Simulation summary

gas-phase formation of TaCl5 and CH4 from Ta(CH3)Cl4 and HCl by protonolysis / PBE0-D3(BJ)//ωB97X-D3(BJ) (remark: the same calculation in ωB97M-V missed its lab check on activation energies) / activation enthalpy at 298 K (from separated reactants, singlet path): 18.1 kJ/mol
α-SnO (P4/nmm), N on O's site next to a vacancy of O, charge -1, atom: O with 4 Sn at 2.17 to 2.32 Å and 1 N at 2.78 Å, 2.8 Å from the defect / r²SCAN / Bader charge of O (ground state): -1.32 e / change in the Bader charge of O (from the perfect crystal): 0.00 e
tantalum disilicide (No. 180), C40, tension ∥ [0001], all other σ_ij = 0 / r²SCAN (remark: past the first instability in r2SCAN) / transverse strain (along [2-1-10], at 17.5% tensile strain): -2.6 % / transverse strain (along [2-1-10], at 20% tensile strain): -2.9 % / transverse strain (along [2-1-10], at 22.5% tensile strain): -3.3 % / transverse strain (along [2-1-10], at 25% tensile strain): -3.5 %
Ta3N5 in non-crystalline form, reaction Ta-N + CH3OH → Ta-OCH3 + H-N of one molecule with one Ta-N bond, min. found across such bonds / r²SCAN+rVV10 (remark: barely checked against measurements; a learned potential made the glass; probably about 0.2 eV too low, to judge by coupled cluster on molecules; the search is unsure in glasses with a metal; the molecule may have easier ways to react; the attacked bond doesn't fully break) / transition-state energy (relative to the free gas and the empty glass): 1.06 eV
a-HfO2 on monolayer MoS2, S atom (bonded to 3 Hf at 2.48 to 3.02 Å; 0.6 Å from the defect's centre; 0.5 Å into the amorphous HfO2 from the interface) at an O vacancy (charge 0; 1.1 Å into the amorphous HfO2 from the interface) in a stack / r²SCAN ΔSCF on HSE06+D3(BJ) geometries (remark: atoms' shifts narrowly missed their lab check; one small model of the interface; includes a wider rearrangement of the stack; atoms move off their sites) / core-level S 2p binding-energy shift (relative to the same atom without the defect): -2.10 eV
gas-phase reaction V(SiH3)Cl3 → VCl3 + SiH3 / a collision-limit estimate on ωB97M(2)//PBE0-D3(BJ) (remark: not checked against measurements) / log10 of an upper bound on the high-pressure rate constant in s⁻¹ (200 °C): 0.9 / log10 of an upper bound on the high-pressure rate constant in s⁻¹ (300 °C): 3.9 / log10 of an upper bound on the high-pressure rate constant in s⁻¹ (400 °C): 6.0
Al3Ir (P63/mmc), free-standing 0.77 nm thick (0001) film, 6 atomic layers, both faces Al-terminated and cut 1.32 Å above the next Al/Ir layer, 300 K, current along [11-20] / PBEsol + non-self-consistent spin-orbit coupling on rescaled r²SCAN geometries (remark: not checked against measurements; run without spin, though it may be magnetic) / ballistic conductance per width (Fermi level shifted by -0.2 eV): 3.71 G₀/nm / ballistic conductance per width (Fermi level shifted by -0.1 eV): 4.65 G₀/nm / ballistic conductance per width (Fermi level shifted by +0.1 eV): 7.19 G₀/nm / ballistic conductance per width (Fermi level shifted by +0.2 eV): 6.53 G₀/nm
A-type lanthana, F on the O site complexed with Ge on the La site (FO–GeLa), charge 0, on the O site with 4 La at 2.37 to 2.45 Å, atom: F with 3 La at 2.46 to 2.50 Å, 3 O at 2.81 to 3.09 Å and 1 Ge at 3.05 Å, part of the defect / r²SCAN ΔSCF (remark: such values missed their lab check, which had only other elements) / core-level F 1s binding-energy shift (relative to F on O's site at charge +1): -0.65 eV / initial-state part of the F 1s shift (relative to F on O's site at charge +1): -0.65 eV / final-state (screening) part of the F 1s shift (relative to F on O's site at charge +1): 0.00 eV
4H-SiC (P63mc), vanadium (V, which isn't a vacancy) on Si's site next to a vacancy of C, in its lowest form at each charge / HSE06 (remark: the spin is unsure; not checked against measurements) / transition level above valence band (0/-1): 1.75 eV / pressure coefficient of the transition level's height above the valence band (0/-1): -3 meV/GPa / pressure coefficient of the transition level's depth below the conduction band (0/-1): 6 meV/GPa
m-zirconium dioxide, La on the Zr site complexed with N on the O site (LaZr–NO), charge +3, spin 1/2, on the O site with 3 Zr at a mean 2.09 Å, about C1 symmetry, nucleus: La with 6 O at 2.21 to 2.43 Å and 1 N at 3.00 Å, part of the defect, 3.0 Å from the atom with the most spin / r²SCAN on HSE06 geometries (remark: the isotropic part lacks core polarization) / isotropic ¹³⁹La hyperfine coupling a: -4.34 MHz / axial ¹³⁹La hyperfine coupling b (A∥ = a + 2b): 0.35 MHz
Hf2Si2O5N2 in non-crystalline form, reaction Hf-N + H2 → Hf-H + H-N of one molecule with one Hf-N bond, single typical site: bond length 2.41 Å, Hf under attack with 5 O and 3 N neighbors, departing N with 2 Si and 2 Hf neighbors and angles to the bond of 90°, 97° and 129° / r²SCAN on r²SCAN+rVV10 geometries (remark: barely checked against measurements; a learned potential made the glass; other bonds change too; probably about 0.2 eV too low, to judge by coupled cluster on molecules; the search is unsure in glasses with a metal; the attacked bond doesn't fully break; the product is barely a minimum) / transition-state energy (relative to the free gas and the empty glass): 2.51 eV / activation barrier (from the molecule's lowest state beside the bond): 1.93 eV
MoOCl4* + Al* → MoOCl3* + AlCl* over Mo(110) at an Al precoverage of 14.3 per nm², supercell area of 1.12 nm² / rev-vdW-DF2 (remark: this method missed its lab check on clean surfaces' barriers; it may split as it lands; only an estimate, as no saddle converged) / activation barrier from the separately adsorbed reactants: 0.68 eV